Within r2SCAN+rVV10, H2 adsorbed on a full inhibitor layer of 1,3-dimethylimidazol-2-ylidene (bound by IMe → C5H7N2* + ½ H2; 3.4 per nm²) on clean (111) surface of copper (supercell area of 1.48 nm²) (remark: this method missed its lab check on layers' densities and losses) is found to have a non-dissociative adsorption energy (negative if bound) of -0.05 eV.
Within HSE06-D3(BJ)//r2SCAN+rVV10, Mo(CO)6 adsorbed on chlorinated monoclinic HfO2(-111), with 2.3 terminal Cl and 6.9 bridging Cl per nm² (1.31 nm² cell) (remark: not checked against measurements; includes the strain of a crowded layer) is found to have a non-dissociative adsorption energy (negative if bound) of -0.61 eV.